{"compound": "BaSrZnGe", "space_group": "#216", "method": "r²SCAN", "heat of formation [eV atom⁻¹]": -0.43}
{"compound": "ScCu4Ag", "space_group": "#216", "method": "r²SCAN", "heat of formation [eV atom⁻¹]": -0.21}
{"compound": "KNaBeF4", "space_group": "#11", "method": "r²SCAN", "heat of formation [eV atom⁻¹]": -3.27}
{"compound": "NaBaAsF6", "space_group": "#149", "method": "r²SCAN", "heat of formation [eV atom⁻¹]": -2.96}
{"compound": "Ta2Ru5P", "space_group": "#55", "method": "r²SCAN", "heat of formation [eV atom⁻¹]": -0.48}
{"compound": "LaY2Pt9", "space_group": "#166", "method": "r²SCAN", "heat of formation [eV atom⁻¹]": -1.03}
{"compound": "VNiAs2", "space_group": "#62", "method": "r²SCAN", "heat of formation [eV atom⁻¹]": -0.41}
{"compound": "nickelous carbonate", "space_group": "#62", "measured": "NiCO3 (R-3c): formation enthalpy = -664 kJ/mol (298 K)", "method": "r2SCAN+U", "heat of formation [eV atom⁻¹]": -1.45}
{"compound": "ScCd3", "space_group": "#194", "method": "r²SCAN", "heat of formation [eV atom⁻¹]": -0.24}
{"compound": "SrMn2V2O8", "space_group": "#110", "method": "r2SCAN+U", "heat of formation [eV atom⁻¹]": -2.56}
{"compound": "Dy2B4C", "space_group": "#71", "method": "r²SCAN", "heat of formation [eV atom⁻¹]": -0.67}
{"compound": "Ti2PdGe2", "space_group": "#127", "method": "r²SCAN", "heat of formation [eV atom⁻¹]": -0.63}
{"compound": "TiMnAs", "space_group": "#62", "method": "r²SCAN", "heat of formation [eV atom⁻¹]": -0.76}
{"compound": "BaNi3", "space_group": "#194", "method": "r²SCAN", "heat of formation [eV atom⁻¹]": 0.02}
{"compound": "Mo2Ni3P", "space_group": "#194", "method": "r²SCAN", "heat of formation [eV atom⁻¹]": -0.32}
{"compound": "Ba3Cu", "space_group": "P4/mmm", "method": "r²SCAN", "heat of formation [eV atom⁻¹]": 0.05}
{"compound": "Y2FeGa", "space_group": "P4/mmm", "method": "r²SCAN", "heat of formation [eV atom⁻¹]": -0.22}
{"compound": "Ti10Ge3Sb3", "space_group": "#189", "method": "r²SCAN", "heat of formation [eV atom⁻¹]": -0.62}
{"compound": "LaNdCu2O4", "space_group": "#164", "method": "r²SCAN", "heat of formation [eV atom⁻¹]": -2.46}
{"compound": "Sr2Ga3Al", "space_group": "P-6m2", "method": "r²SCAN", "heat of formation [eV atom⁻¹]": -0.53}
{"compound": "La4NiIr2", "space_group": "#12", "method": "r²SCAN", "heat of formation [eV atom⁻¹]": -0.59}
{"compound": "CaYAuSe3", "space_group": "#63", "method": "r²SCAN", "heat of formation [eV atom⁻¹]": -1.62}
{"compound": "Rb3TaH8", "space_group": "C2/c", "method": "r²SCAN", "heat of formation [eV atom⁻¹]": -0.28}
{"compound": "Ca4LaPd5", "space_group": "P4/mmm", "method": "r²SCAN", "heat of formation [eV atom⁻¹]": -0.69}
{"compound": "HfMn12", "space_group": "#5", "method": "r²SCAN", "heat of formation [eV atom⁻¹]": 0.03}
{"compound": "AgSc2S4", "space_group": "#227", "method": "r²SCAN", "heat of formation [eV atom⁻¹]": -1.53}
{"compound": "CrVO4", "space_group": "Pmn21", "method": "r2SCAN+U", "heat of formation [eV atom⁻¹]": -2.32}
{"compound": "Ti3Si2", "space_group": "#127", "method": "r²SCAN", "heat of formation [eV atom⁻¹]": -0.80}
{"compound": "ScMoGe", "space_group": "#129", "method": "r²SCAN", "heat of formation [eV atom⁻¹]": -0.56}
{"compound": "Sr2H3Br", "space_group": "#164", "method": "r²SCAN", "heat of formation [eV atom⁻¹]": -1.13}
{"compound": "Ti3CuGa2", "space_group": "P4/mmm", "method": "r²SCAN", "heat of formation [eV atom⁻¹]": -0.39}
{"compound": "Mn2Rh4Ir3", "space_group": "#12", "method": "r²SCAN", "heat of formation [eV atom⁻¹]": -0.21}